DFT results

ordered W0.5Mo0.5 in Cm | r²SCAN | optical absorption per unit volume of a small spherical particle in water between 400 and 700 nm: 9.4 μm²/μm³ | optical absorption per unit volume of a small spherical particle in water between 700 and 1350 nm: 5.1 μm²/μm³
MgMoO6Ti in P42nm | r²SCAN | titanium 3d occupation number per atom: 1.9 | centroid of the occupied Ti 3d PDOS (E_VBM = 0): -3.64 eV | molybdenum 4d occupation number per atom: 3.3 | centroid of the occupied Mo 4d PDOS (E_VBM = 0): -4.82 eV | oxygen 2p occupation number per atom: 4.9 | centroid of the occupied O 2p PDOS (E_VBM = 0): -2.81 eV
Au4BaIn3 in P4/mmm | r²SCAN | Ba-site V_zz: -4.68 ×10²¹ V/m² | (V_xx − V_yy)/V_zz at the Ba site: 0.00 | magnitude of the Ba quadrupole coupling constant: 26.7 MHz | maximum barium nuclear quadrupole resonance (NQR) frequency: 13.4 MHz
Ba2FeInO5 in Cmc21 | r2SCAN+U | m_e*: 0.91 m_e
Ga in C2/m | r²SCAN | Ga 4s projected DOS at the Fermi level (states/eV per Ga atom): 0.080 | Ga 4p projected DOS at the Fermi level (states/eV per Ga atom): 0.25
Li3RaAs2 in C2/m | r2SCAN with spin–orbit coupling | spin-orbit-induced spin splitting in the valence band: 0.00 meV | spin-splitting parameter α of the valence band: 0.00 eV Å | spin splitting Δ_CB: 0.00 meV | linear spin-splitting coefficient of the conduction band: 0.00 eV Å
C12H14HgN6S2 in P-1 | r2SCAN+rVV10 | mean Bader atomic volume of mercury: 23.3 Å³ | mean Bader atomic volume of carbon: 9.2 Å³ | mean Bader atomic volume of nitrogen: 16.6 Å³ | mean Bader atomic volume of hydrogen: 6.0 Å³ | mean Bader atomic volume of sulfur: 26.6 Å³
PtS2SeY4 in P2/m | r²SCAN | d_NN(Y–S): 2.78 Å | d_NN(Y–Pt): 2.79 Å | d_NN(Y–Se): 2.89 Å
CeCmBr6 in Amm2 | r2SCAN+rVV10 | d_NN(Cm–Br): 2.89 Å | d_NN(Ce–Br): 2.92 Å
Na3S8TeY3 in R-3m | r²SCAN | m_e*: 0.49 m_e
K3AuSe2 in R-3c | r2SCAN+rVV10 | in-plane (ab) electron effective mass: 0.89 m_e | electron effective mass along [001]: 0.21 m_e
CoGeOSe in Pca21 | r²SCAN | effective hole mass along the crystallographic c axis: 1.4 m_e | a-axis hole mass m_h,a: 1.9 m_e | hole effective mass along [010]: 9.7 m_e
Hf4Pd in I4/mmm | r²SCAN | elastic shear modulus: 48.2 GPa | Young modulus: 127 GPa | Poisson coefficient: 0.32 | calculated density: 13.2 g/cm3 | bulk modulus (K): 115 GPa | universal anisotropy factor A_U: 1.6
K4Rh3IrSe8 in R-3m | r²SCAN | energy above hull (E_hull): 2 meV atom⁻¹ | atomisation energy per atom: 3.79 eV/atom | calculated density: 5.85 g/cm3 | formation energy E_f calculated with spin–orbit coupling (SOC): -0.843 eV/atom
B2Mn5Sc2Ta in P4/mbm | r²SCAN | formation enthalpy: -0.26 eV/atom
FLaSe2 in Cm | r²SCAN | formation enthalpy: -2.44 eV/atom
F6Fr2ScTl in Fm-3m | r²SCAN | elastic shear modulus: 14.9 GPa | Young modulus: 39.6 GPa | Poisson coefficient: 0.33 | calculated density: 6.39 g/cm3 | bulk modulus (K): 38.0 GPa | universal anisotropy factor A_U: 0.70
Cu2Hf in P6/mmm | r²SCAN | mean Bader atomic volume of hafnium: 14.2 Å³ | mean Bader atomic volume of copper: 15.1 Å³
Cu9O2(PO4)4(OH)2 in P-1 | r²SCAN | energy above hull (E_hull): 0.0 meV atom⁻¹ | atomisation energy per atom: 4.62 eV/atom | calculated density: 4.50 g/cm3
HSi in P-3m1 | r2SCAN+rVV10 | computed smallest valence-to-conduction band separation at the same k-point: 2.40 eV
InNiSe2 in Cc | r²SCAN | C11: 92.6 GPa | C12: 36.7 GPa | C13: 48.6 GPa | C22: 87.4 GPa | C23: 50.9 GPa | C33: 71.7 GPa
AgCa3Te8Y3 in R-3m | r2SCAN+rVV10 | atomic volume: 32.0 Å3/atom
FrGeCl3 in R3m | r2SCAN+rVV10 | computed bandgap energy: 2.17 eV
CsO8P2Re in P-3 | r²SCAN | in-plane (ab) electron effective mass: 2.6 m_e
La2Pd5Zn3 in Ibam | r²SCAN | interband contribution to ε_2 at 3 eV: 13 | interband contribution to ε_2 at 5 eV: 6.6
Ca3Ni6PtC2 in R-3m | r²SCAN | optical absorption per unit volume of a small spherical particle in water between 400 and 700 nm: 19 μm²/μm³ | optical absorption per unit volume of a small spherical particle in water between 700 and 1350 nm: 5.5 μm²/μm³
MgTi2CrIr2Al2 in P-4m2 | r²SCAN | K_0: 176 GPa
CdF8H2Mn in C2/m | r2SCAN+U+rVV10 | Cd-site V_zz: -10.3 ×10²¹ V/m² | (V_xx − V_yy)/V_zz at the Cd site: 0.11 | Mn-site V_zz: -2.38 ×10²¹ V/m² | (V_xx − V_yy)/V_zz at the Mn site: 0.35 | magnitude of the Mn quadrupole coupling constant: 19.0 MHz | maximum manganese nuclear quadrupole resonance (NQR) frequency: 5.57 MHz
La4BiAs2P in P2/m | r2SCAN+rVV10 | interband contribution to ε_2 at 3 eV: 9.8 | interband contribution to ε_2 at 5 eV: 8.2
Rb3NaMnCl6 in R-3m | r2SCAN+U+rVV10 shifted to the HSE06 gap | direct optical absorption onset E_onset at 1 μm⁻¹: 5.53 eV | computed blueshift of the absorption onset from the bandgap: 0.65 eV | direct optical absorption onset E_onset at 10 μm⁻¹: 6.63 eV | absorption coefficient at 589 nm from direct transitions: 0.00 per μm | η_max of an ideal 0.5 μm thick solar cell (direct transitions only): 0.0 %
Mg4Ag5 in P63/mcm | r²SCAN | reflectance (λ = 450 nm): 75 % | reflectance (λ = 550 nm): 79 % | reflectance (λ = 633 nm): 77 % | reflectance (λ = 650 nm): 77 %
C11H15ClN2O3S in P-1 | HSE | computed bandgap energy: 4.47 eV